Within DFT-r2SCAN, TiAsSe (space group C2/m) is found to have a V/N of 18.0 Å3/atom. YGaSe3 (space group P3m1) was studied in DFT (LDA), where its V/N equals 25.1 Å3/atom. ZrTi3C2 (space group Pm) was studied in PET-OMat-S (machine-learned potential), where its V/N equals 14.3 Å3/atom. In₄BAs₃Sb₂ (space group Cm) was studied in DFT-r2SCAN, where its V/N equals 27.4 Å3/atom. Within DFT (LDA), Cd₂Sn₂As₃Sb (space group C2) is found to have a V/N of 28.6 Å3/atom. Within DFT-r2SCAN, Zn₂CdS₂Se (space group P3m1) is found to have a V/N of 18.4 Å3/atom. Within HISS, CoGa₂Se₄ (space group I4̄2m) ((001) biaxial strain, ε = +1.5%) is found to have a V/N of 24.3 Å3/atom. Within DFT-r2SCAN, Al₃BSb₄ (space group Pmm2) is found to have a V/N of 26.4 Å3/atom. CoPS (space group Pmn2₁) (under uniaxial strain of +2% in the [100] direction) was studied in DFT (LDA), where its V/N equals 13.0 Å3/atom. Within DFT-r2SCAN, RbAcTe2 (space group P63/mmc) is found to have a V/N of 44.1 Å3/atom. Ga₅AlN₄As₂ (space group P3m1) was studied in PET-OMat-S (machine-learned potential), where its V/N equals 14.9 Å3/atom. In₄GeSb₂S (space group I4̄2m) was studied in DFT-r2SCAN, where its V/N equals 31.5 Å3/atom.